Simulation summary

* HfTa2SiC3 (#160): SevenNet-l3i5 (machine-learned potential) lowest zone-centre optic mode frequency (negative when imaginary) 82.30 cm^-1